beryllium cobalt oxide BeCo2O3 (Imm2, #44), -1% equibiaxial strain in (001) by SevenNet-l3i5 (machine-learned potential) -> atomic volume 10.5 Å^3/atom
Ag2 As1 I1 Pb1 (P3m1, #156), -0.75% equibiaxial strain in (0001) by PBEsol -> atomic volume 26.6 Å^3/atom
HfO2 (P42/nmc), -1% biaxial strain in the (001) plane by PBE (remark: doubtful) -> static k value 84.3; vs expt.: unstrained HfO2 (phase not stated): static permittivity = 25 (bulk value)
hafnium tungsten molybdenum nitride HfW2MoN4 (P-6m2, #187), ε_[0001] = +1%, uniaxial by PBEsol -> lattice parameter a 2.865 Å, cell length c 11.67 Å, ρ_calc 13.98 g/cm³, average nearest-neighbour interatomic distance 2.173 Å, d_min(Hf–first shell) 2.276 Å, maximum distance from Hf to its first-shell neighbors 2.276 Å
zinc-blende cadmium monosulfide, -3% equibiaxial strain in (111) by Stillinger-Weber (force field) -> elastic strain energy 20.39 meV per atom, average in-plane normal stress (+ tensile, − compressive) -4.575 GPa
Cd4Zn2S5Te (P3m1), at 1 GPa by PBE -> lattice parameter a 4.140 Å, cell length c 20.29 Å, ρ_calc 4.786 g/cm³, average nearest-neighbour interatomic distance 2.473 Å, d_min(Zn–first shell) 2.327 Å, maximum distance from Zn to its first-shell neighbors 2.598 Å
calcium cadmium tin sulfide CaCdSn6S8 (P-42m, #111) by r2SCAN -> ρ_calc 3.582 g/cm³, average nearest-neighbour interatomic distance 2.714 Å, lattice parameter a 6.396 Å, cell length c 12.71 Å, ⟨d⟩ from the Sn site to its 4 NNs 2.799 Å
aluminium antimonide (F-43m, #216) by GW (G₀W₀@LDA) -> computed lowest direct bandgap 1.955 eV; vs expt.: smallest direct gap = 2.22 eV (300 K, optical)